{"formula": "Zr₂NiSi₂", "sg": "C2/m, #12", "case": "substitutional indium on the silicon site (4-fold site), 1 out of 12", "xc": "r2SCAN+rVV10", "substitution energy E_sub [eV]": 1.90}
{"formula": "Ta₃Al₂C", "sg": "P4₁32, #213", "case": "substitutional sulfur on the carbon site, 1 out of 4", "xc": "DFT (r2SCAN)", "substitution energy E_sub [eV]": 0.69}
{"formula": "In₃Ga₃SSe₅", "case": "substitutional lead on the gallium site (next to 1 In, 2 S and 1 Se) in a sheet, 1 out of 9", "xc": "BEEF-vdW", "remark": "doubtful: it includes the strain energy of another functional's geometry", "substitution energy E_sub [eV]": 1.18}
{"formula": "wolframite-type magnesium wolframate", "case": "substitutional sodium on the magnesium site, 1 out of 4", "xc": "hybrid DFT (HSE06)", "remark": "doubtful: it includes the strain energy of another functional's geometry", "substitution energy E_sub [eV]": 4.84}
{"formula": "Hf₃Zr₃CN₃", "sg": "Cm, #8", "case": "substitutional bismuth on the hafnium site (next to 3 N), 1 out of 9", "xc": "DFT (PBEsol)", "substitution energy E_sub [eV]": 2.20}
{"formula": "LaPdCuSn₂", "sg": "Cmme, #67", "case": "substitutional cobalt on the palladium site, 1 out of 6", "xc": "DFT (PBEsol)", "substitution energy E_sub [eV]": 0.99}
{"formula": "digallium trisulfide", "sg": "I4₁md, #109", "case": "substitutional zinc on the gallium site, 1 out of 16", "xc": "hybrid DFT (HSE06)", "remark": "doubtful: the cell isn't fully relaxed", "substitution energy E_sub [eV]": 1.79}
{"formula": "YSiO", "sg": "R-3m", "case": "As substituting for Si, 1 in 14", "xc": "DFT (PBEsol)", "substitution energy E_sub [eV]": 0.34}
{"formula": "YAgTe₂O₈", "sg": "I4̄, #82", "case": "substitutional vanadium on the tellurium site (site 1 of 2), 1 out of 8", "xc": "DFT (r2SCAN)", "substitution energy E_sub [eV]": -4.66}
{"formula": "chromium gallium carbide MAX phase", "case": "substitutional zirconium on the gallium site, 1 out of 8", "xc": "AM05", "remark": "doubtful: it includes the strain energy of another functional's geometry", "substitution energy E_sub [eV]": -0.05}
{"formula": "TiZnIn₂", "sg": "P4/mmm, #123", "case": "substitutional gallium on the zinc site, 1 out of 8", "xc": "optB88-vdW", "remark": "doubtful: it includes the strain energy of another functional's geometry", "substitution energy E_sub [eV]": 0.22}
{"formula": "MgLa₃Al₂", "sg": "P3̄m1, #164", "case": "substitutional zirconium on the lanthanum site (next to 4 Al and 4 Mg), 1 out of 18", "xc": "PET-MAD-S 1.6 (machine-learned potential)", "substitution energy E_sub [eV]": 0.19}
{"formula": "diiron silicide", "sg": "P3̄m1, #164", "case": "substitutional ruthenium on the iron site (next to 8 Fe), 1 out of 24", "xc": "DFT (PBEsol)", "substitution energy E_sub [eV]": 1.41}
{"formula": "YPdZnGe₂", "sg": "I4̄m2, #119", "case": "substitutional antimony on the germanium site, 1 out of 10", "xc": "rev-vdW-DF2", "remark": "doubtful: it includes the strain energy of another functional's geometry", "substitution energy E_sub [eV]": 0.76}
{"formula": "CrPd₆Ga", "sg": "P4/mmm, #123", "case": "substitutional cobalt on the palladium site (next to 4 Cr and 8 Pd), 1 out of 24", "xc": "MACE-MPA-0 (machine-learned potential)", "substitution energy E_sub [eV]": 0.65}
{"formula": "Y₉In₃N₂", "sg": "P3̄m1, #164", "case": "substitutional tin on the indium site (site 2 of 2), 1 out of 6", "xc": "DFT (r2SCAN)", "substitution energy E_sub [eV]": -0.26}